Calculated properties

compound & space group & system & theory & O-Ti bond distance at the defect site [Å] \\
\hline
2H-MoS$_{2}$ & P6$_{3}$/mmc, No. 194 & (O$_{S}$ + Ti$_{Mo}$) complex, 2H polytype, at the measured lattice, charge 0, Cs symmetry & RPBE & 2.010 \\